First-principles data

adsorbed O atom on O-precovered Mo(321), precoverage 10.8 × 10¹⁴ cm⁻², in-plane cell area 1.67 nm²; rev-vdW-DF2 (remark: this method missed its lab check on clean surfaces; the clean surface's cell may differ in width); ΔΔE_ads vs. clean surface (positive = weaker binding): 0.63 eV
CH2CH2OH adsorbed on Ru(0001) precovered with 1.3 dmbd per nm², 1.59 nm² cell, dmbd: 2,3-dimethylbutadiene; optB88-vdW//rev-vdW-DF2 (remark: the same calculation in rev-vdW-DF2 missed its lab check on clean surfaces; the clean surface's cell may differ in width); ΔΔE_ads vs. clean surface (positive = weaker binding): 0.13 eV
SiH4/NbSi2(10-12) (Si-terminated, Si precoverage 13.7 nm⁻²), in-plane cell area 1.53 nm²; r2SCAN+rVV10//rev-vdW-DF2 (remark: the same calculation in rev-vdW-DF2 missed its lab check on clean surfaces; an adsorbed state may be short-lived; the layer has a lower arrangement that the search missed; it binds differently on the clean surface); ΔΔE_ads vs. clean surface (positive = weaker binding): 0.64 eV
CH3O on the Ir(211) surface at a hexafluoroacetylacetonate precoverage of 1.6 nm⁻², 1.82 nm² cell, hfac: hexafluoroacetylacetonate; r2SCAN+rVV10//rev-vdW-DF2 (remark: the same calculation in rev-vdW-DF2 missed its lab check on clean surfaces; the clean surface's cell may differ in width); ΔΔE_ads vs. clean surface (positive = weaker binding): -0.19 eV